Calculated properties

According to HSE06 (partly with r2SCAN force constants) + T-matrix and Boltzmann transport, a hafnium atom occupying a carbon lattice site (HfC) in 4H-SiC (4H phase, 1×10²⁰ cm⁻³ of off-center Hf_C(h) in the +2 charge state, akin to a vacancy-interstitial complex, without electron-phonon scattering, orientationally averaged) (remark: the same calculation in r2SCAN missed its lab check on dopants that give free carriers; from a small supercell, whose images affect the defect strongly) has a lattice thermal conductivity at 300 K with defect scattering from the mass difference only of 140 W m-1 K-1.